DFT-r2SCAN run on Zn4O3S (I-42m) finished: formation energy = -1.4 eV per atom
DFT-r2SCAN run on ZnLi2Si2Te2Se4 (P1) finished: formation energy = -0.7 eV per atom
r2SCAN+rVV10 run on Bi2S (P-3m1) finished: formation energy = -0.2 eV per atom
DFT-r2SCAN run on Co3Ni2Ga4Ge2 (Immm) finished: formation energy = -0.1 eV per atom
r2SCAN0 run on Ba24AuZr5O36 (P1) finished: formation energy = -2.9 eV per atom
DFT-r2SCAN run on Ga3Zr8Si5Te8 (Pm) finished: formation energy = -0.8 eV per atom
DFT-r2SCAN run on TaO (Pm-3m) finished: formation energy = -2.2 eV per atom
DFT-r2SCAN run on CuSr2Li3Si2O8 (P2) finished: formation energy = -2.7 eV per atom
DFT-PBEsol run on InPd8B (P-3m1) finished: formation energy = -0.3 eV per atom
DFT-r2SCAN run on FeSiN2 (Pna2_1) finished: formation energy = -0.7 eV per atom
DFT-r2SCAN run on Ag2CsI3 (Pnma) finished: formation energy = -0.8 eV per atom
r2SCAN+rVV10 run on ScRbTe2O8 (P2/c) finished: formation energy = -1.8 eV per atom
DFT-r2SCAN run on Al2GaGeSiAs3 (R3m) finished: formation energy = -0.4 eV per atom
DFT-r2SCAN run on Ti3Si3As2Te (Pmmn) finished: formation energy = -0.6 eV per atom
DFT-r2SCAN run on Ti8Hg4N7 (P-3m1) finished: formation energy = -1.4 eV per atom
r2SCAN+rVV10 run on Hf2O3Te (P2_1/c) finished: formation energy = -3.1 eV per atom